Computed values

Q: What does r2SCAN meta-GGA give for polar orthorhombic (Pca21) HfO2 with Cr on 12.5% of the cation sites and compensating vacancies on 3.12% of the O sites (σ = 0, one Hf28Cr4O62 SQS supercell, coherent polarization reversal with polar/spacer layer exchange) (remark: not checked against measurements)?
A: The E_reversed − E_initial (dopants fixed in place) is 37.8 meV per formula unit and the Ps along c (ΔP/2) is 42.5 μC/cm².

Q: What does r2SCAN meta-GGA give for N_O defect near the interface between amorphous HfO2 and the amorphous InGaZn4O7 beneath it (z = 6.5 Å into a-InGaZn4O7 (z = 0 at interface 2), bonding neighbors: 1 Ga, 1 In, 2 Zn) (remark: one site in one model; includes a wider rearrangement of the stack; not converged with the cell's size; the same calculation in HSE06 missed its lab check)?
A: The U_eff = E(q+1) + E(q−1) − 2E(q) at q = +1 is -1.05 eV and the U_eff = E(q+1) + E(q−1) − 2E(q) at q = 0 is 0.47 eV.

Q: What does ωB97M-V//ωB97X-D3(BJ) give for the gas-phase dissociative ionization e⁻ + Cu(acac)(py) → Cu(acac)⁺ + pyridine + 2 e⁻ (acac: acetylacetonato, py: pyridine) (remark: not checked against measurements; the double hybrid and the other functionals disagree)?
A: The thermochemical threshold at 0 K is 9.04 eV.

Task: estimate the r2SCAN meta-GGA result for an In atom (bonded to 5 O; 3.70 Å from the defect) at an O vacancy holding one H (charge -1; as H on metal; the missing O was bonded to 1 In, 1 Ga and 2 Zn; nearest metals Ga at 1.8 Å, Zn at 1.8 Å, In at 2.4 Å, Zn at 2.4 Å and Ga at 2.6 Å) in a-InGaZnO (In:Ga:Zn = 3:2:1) (remark: not checked against measurements; a learned potential made the glass; it may ionize in a larger cell; metals trap two of the electrons, and in HSE06 such forms are almost never as stable as charge +1; without the cell's charged background, about 0.2 eV higher per unit of positive charge; with the core hole its sign may differ).
Answer: initial-state In 1s core-level shift (CLS) from the mean In binding energy in the defect-free film 0.02 eV and initial-state indium 1s core-electron binding energy minus that of the same atom without the defect 0.07 eV